Computed values

amorphous Al2O3 with a surface OH density of 7.2 nm⁻², surface O atom (bonded to H, and to C of the adsorbate; donating an H bond to O; 1.1 Å below the adsorbate-free surface's top heavy atom) beside reacted HCHO (turned into CH3O2 (with OH from the slab, on Al)), 0.90 nm⁻² coverage by r²SCAN+rVV10 (remark: one small patch, and a learned potential made the glass; the surface is metastable, as it has a lower form; other products may be lower) => bond length O-H 0.97 Å, bond length O-C (to the adsorbate) 1.45 Å, hydrogen-bond length from H to its acceptor (donated to O) 2.04 Å
Si(100)-(2×1), with one OH and one H on each dimer, and every OH on the same side of the row, O atom (in C3H6O2; bonded to H and C) of reacted EtCOOH (inserted into a surface Si-Si bond), coverage 0.85 per nm² by r²SCAN+rVV10 (remark: other products may be lower) => bond length O-H 0.97 Å, bond length O-C 1.44 Å, height above the adsorbate-free surface's top heavy atom 0.2 Å
bare a-InGaZnO4 surface, surface O atom (bonded to H, Ga and In; 0.1 Å below the adsorbate-free surface's top heavy atom) beside reacted hexafluoroacetylacetone (enol) (split into C5HF6O2 (on In and Zn) and H (on O)), 0.86 nm⁻² coverage by r²SCAN+rVV10 (remark: one small patch, and a learned potential made the glass; other products may be lower) => bond length O-H 0.97 Å, bond length O-Ga 1.88 Å, bond length O-In 2.13 Å
α-cristobalite SiO2(101) slab with single (Q3) silanols at a coverage of 4.9 nm⁻², surface O atom (bonded to H and Si, and to Al of the adsorbate; donating an H bond to O; 0.1 Å below the adsorbate-free surface's top heavy atom) beside the adsorbed product of the step O-H* + AlEt3 → O-AlEt2* + C2H6, 0.61 nm⁻² coverage by r²SCAN+rVV10 (remark: the product may have lower forms) => bond length O-H 0.98 Å, bond length O-Si 1.68 Å, bond length O-Al (to the adsorbate) 2.01 Å, hydrogen-bond length from H to its acceptor (donated to O) 2.20 Å
hydroxylated (-111) face of monoclinic-phase HfO2 bearing 2.3 terminal and 2.3 bridging OH groups per square nanometer, surface O atom (bonded to H and Hf, and to Hf of the adsorbate; 0.1 Å above the adsorbate-free surface's top heavy atom) beside intact adsorbed HfF4, 0.76 nm⁻² coverage by r²SCAN+rVV10 => bond length O-H 0.96 Å, bond length O-Hf 2.09 Å, bond length O-Hf (to the adsorbate) 2.19 Å
surface-hydroxylated m-ZrO2(-111) (4.5 OH_br/nm²), surface O atom (bonded to H and Zr; accepting an H bond from O; 0.4 Å above the adsorbate-free surface's top heavy atom) beside intact adsorbed SiMe3(NMe2), 0.75 nm⁻² coverage by r²SCAN+rVV10 (remark: a bond of the surface opens) => bond length O-H 0.96 Å, bond length O-Zr 2.04 Å, hydrogen-bond length from H to its acceptor (accepted from O) 2.20 Å
gaseous hydrogen peroxide (H2O2), O atom (bonded to H and O; one of 2 alike), free gas-phase molecule by r²SCAN+rVV10 => bond length O-H 0.97 Å, bond length O-O 1.45 Å